First-principles data

We ran PET-OMat-S (machine-learned potential) on NbRuO4 (Cmmm) and found that its bulk modulus is 216 GPa.

When CoNiPt2 (P-6m2) is calculated with EAM (force field), the bulk modulus is 230 GPa.

We ran r2SCAN on CrMn2Pt (Fm-3m) (remark: doubtful: the run may have ended in a false, metastable or unconverged electronic or spin state) and found that its bulk modulus is 138 GPa.

When Hf3Co2Cu3 (P-62m) is calculated with SevenNet-0 (machine-learned potential) (remark: doubtful: it relaxed to a cell whose proportions differ from the given one's by over 8%), the bulk modulus is 111 GPa.

When K5AuP2 (R-3m) is calculated with HSE06, the bulk modulus is 22 GPa.

When HfV5 (P2/m) (using the TiV5 cell parameters) is calculated with PBEsol, the bulk modulus is 205 GPa.

We ran PET-MAD-S 1.6 (machine-learned potential) on La4CSeS (Imma) and found that its bulk modulus is 58 GPa.

When MoZn4Cd2 (I4/mmm) is calculated with r2SCAN, the bulk modulus is 96 GPa.

When Mg3Co4Ga (P4/mmm) is calculated with MACE-MPA-0 (machine-learned potential), the bulk modulus is 98 GPa.

We ran PET-OMat-S (machine-learned potential) on RuNi3Al4 (P4/mmm) and found that its bulk modulus is 168 GPa.

We ran SOGGA11-X on KTlBr2 (R-3m) and found that its bulk modulus is 18 GPa.

When Ba2AsBr (R-3m) is calculated with HSE06, the bulk modulus is 26 GPa.